| Crystal | Symmetry | Method | Electronic density of states at the Fermi level N(E<sub>F</sub>) [per eV per atom] |
|---|---|---|---|
| Ni<sub>3</sub>Pt | I4/mmm | DFT (r2SCAN) | 1.16 |
| Cu<sub>2</sub>IrO<sub>5</sub> | C2/c | DFT (r2SCAN) | 0.41 |
| CrMn2SnN | P4/mmm | DFT (r2SCAN) | 0.30 |
| Ti<sub>2</sub>Se<sub>3</sub> | P2<sub>1</sub>/m | DFT (r2SCAN) | 0.40 |
| Ba2N2I | C2/c | r2SCAN+rVV10 | 0.34 |
| YScMg | I4mm | DFT (r2SCAN) | 0.72 |
| MgCo<sub>2</sub>B<sub>2</sub> | Fddd | DFT (r2SCAN) | 0.086 |
| Pd<sub>5</sub>ZnSb | P4/mmm | DFT (r2SCAN) | 0.31 |
| NiB<sub>4</sub> | Cm | DFT (r2SCAN) | 0.19 |
| Ti<sub>2</sub>F<sub>13</sub> | P-1 | r2SCAN+rVV10 | 0.53 |
| TiNb5 | Cmmm | DFT (r2SCAN) | 1.63 |
| V<sub>5</sub>Mn<sub>4</sub>Ru | P4/mmm | DFT (r2SCAN) | 0.63 |
| marcasite-type CoTe<sub>2</sub> | - | DFT (r2SCAN) | 0.25 |
| Ba<sub>3</sub>Pd<sub>3</sub>Ge | Cmcm | DFT (r2SCAN) | 0.68 |
| Zr<sub>6</sub>RhSn<sub>2</sub> | P-62m | DFT (r2SCAN) | 0.92 |
| ScAl<sub>2</sub> | Cmmm | DFT (r2SCAN) | 0.46 |
| LiLaZn<sub>2</sub>Ge<sub>2</sub> | P-3m1 | DFT (r2SCAN) | 0.10 |
| TbPdZn | P-62m | DFT (r2SCAN) | 0.69 |
| Y<sub>2</sub>RuIr | Fm-3m | DFT (r2SCAN) | 0.45 |
| ZrInBi | P4/nmm | r2SCAN+rVV10 | 0.43 |
| Er<sub>3</sub>Ni<sub>6</sub>Al<sub>2</sub> | Im-3m | DFT (r2SCAN) | 0.51 |
| HfTiBi<sub>4</sub> | I422 | r2SCAN+rVV10 | 0.36 |
| La<sub>2</sub>Pd<sub>3</sub>AgAl<sub>4</sub> | P-4m2 | DFT (r2SCAN) | 0.70 |
| Sc<sub>5</sub>IrPd<sub>4</sub> | P4/mmm | DFT (r2SCAN) | 0.56 |
| UScPt<sub>6</sub> | P4/mmm | DFT (r2SCAN) | 0.43 |
| ZrW<sub>2</sub>Mn<sub>9</sub> | R-3m | DFT (r2SCAN) | 0.92 |
| La<sub>2</sub>FeSi<sub>2</sub> | C2/m | DFT (r2SCAN) | 0.52 |
| Ce2Co4GeP3 | P-4m2 | DFT (r2SCAN) | 0.52 |
| Ni<sub>5</sub>CoSe<sub>8</sub> | F-43m | DFT (r2SCAN) | 0.41 |
| Mg<sub>2</sub>RhSi<sub>3</sub> | P6<sub>3</sub>/mmc | DFT (r2SCAN) | 0.22 |
| Ce<sub>5</sub>Ru<sub>3</sub>Al<sub>2</sub> | R3 | DFT (r2SCAN) | 1.15 |
| La<sub>3</sub>Pd<sub>2</sub>PtIn<sub>3</sub> | P-62m | DFT (r2SCAN) | 0.90 |